Calculated properties

| compound | space group | functional | total magnetic moment per atom [Bohr magnetons per atom] |
|---|---|---|---|
| cubic neodymium phosphide | Fm-3m, #225 | r2SCAN | 1.50 |